- MgLa3Y2 (P4/mmm): r2SCAN (remark: doubtful: it relaxed to a cell whose proportions differ from the given one's by over 8%; without LO-TO splitting) highest-frequency Γ mode without LO–TO splitting 203 cm^-1
- tetragonal NiTi2 (I4/mmm, No. 139), +2.4% biaxial strain in (001), no Poisson relaxation: HISS (remark: without LO-TO splitting) highest-frequency Γ mode without LO–TO splitting 319 cm^-1
- tetragonal Al6Rh3NiNb2 (I4mm, No. 107): PBEsol formation energy -0.7 eV atom⁻¹
- tetragonal AlAsO4 (I41/amd, No. 141): DD-RSH-CAM computed band gap Eg 6.9 eV
- tetragonal Al2SbAs (P4/mmm, No. 123), ε_[110] = -1.2%, uniaxial: PET-OMat-S (machine-learned potential) (remark: without LO-TO splitting) highest-frequency Γ mode without LO–TO splitting 269 cm^-1
- AlB2-type CrB2 (P6/mmm, No. 191): HSE06 (remark: without LO-TO splitting) highest-frequency Γ mode without LO–TO splitting 930 cm^-1
- triclinic NbTa5As2P4 (P1, No. 1): HSE06 (remark: doubtful: it includes the strain energy of another functional's geometry) formation energy referenced to the Fdd2 phases of Nb3AsP2 and Ta3AsP2 -1.011 meV per atom
- tetragonal YSr2 (I4/mmm, No. 139): MACE-MPA-0 (machine-learned potential) V/N 44 Å³/atom